According to rev-vdW-DF2, adsorbed CH<sub>2</sub>N on Al/Sc-terminated Al<sub>3</sub>Sc(111) has a shortest bond from adsorbate C to surface Sc of 2.45 Å, a shortest bond from adsorbate N to surface Al of 1.94 Å, a shortest bond from adsorbate N to surface Sc of 2.29 Å, a C-H bond length within the adsorbate of 1.09 Å and a C-N bond length within the adsorbate of 1.35 Å. At the rev-vdW-DF2 level, SiI2N(C(CH3)(NCH3))(CH3) adsorbed on Sc/Si-terminated ScSi(010) (axes c < a < b) (remark: the program warned about an electronic state; some starts fell apart, so it may be short-lived) shows a shortest bond from adsorbate C to surface Sc of 2.25 Å, a shortest bond from adsorbate H to surface Sc of 2.29 Å, a shortest bond from adsorbate N to surface Sc of 2.15 Å, a shortest bond from adsorbate I to surface Sc of 2.93 Å, a longest C-N bond length within the adsorbate of 1.51 Å and a C-C bond length within the adsorbate of 1.50 Å.